First-principles data

Q: What does rVV10 give for SrGe2Br6 (space group C2/m)?
A: The electron effective mass is 0.59 m0.

Task: estimate the r²SCAN result for CdInPSe (space group R3m).
Answer: electron effective mass 0.08 m0

Q: What does r²SCAN+D3(BJ) give for orthorhombic Li₂CdSiS₂Te₂ (space group Fmm2, orthorhombic) (remark: doubtful)?
A: The electron effective mass is 0.29 m0.

Q: What does HSE06 give for Li5PTe (space group P4/mmm)?
A: The electron effective mass is 0.40 m0.

Q: What does r²SCAN+D3(BJ) give for tetragonal Rb₂NbSeCl₅ (space group I4mm, tetragonal) (remark: doubtful)?
A: The electron effective mass is 1.92 m0.

Q: What does LDA give for ZrCoAs (space group F-43m)?
A: The electron effective mass is 2.27 m0.

Task: estimate the PBEsol result for tetragonal AgScSe₂ (space group I4̄2d, tetragonal).
Answer: electron effective mass 0.95 m0

Q: What does r²SCAN give for rhombohedral MgPO₃ (space group R3̄, rhombohedral)?
A: The electron effective mass is 0.87 m0.